DFT results

SnSiO4 (space group Cmmm), Ag substituting for Si, 1 in 4 by DFT (PBE) -> lattice parameter along the a axis 6.446 Å, lattice constant b 6.560 Å, lattice parameter c 3.058 Å, ⟨dNN⟩ (dopant site, 6-fold coordination) 2.107 Å, relative change in volume per atom 5.445 %